First-principles data

DFT (r2SCAN) gives Ta₃B₃N [Cmcm] an elastic shear modulus of 215 GPa and a modulus of elasticity in tension of 529 GPa. r²SCAN+rVV10 gives Ga₇GeAs₃S₄ [Pm] an elastic shear modulus of 38 GPa and a modulus of elasticity in tension of 93 GPa. DFT (r2SCAN) predicts that Sc2RhIr [Fm-3m] has an elastic shear modulus of 69 GPa and a modulus of elasticity in tension of 182 GPa. DFT (r2SCAN) gives ZrV₂O₇ [R-3] an elastic shear modulus of 17 GPa and a modulus of elasticity in tension of 37 GPa.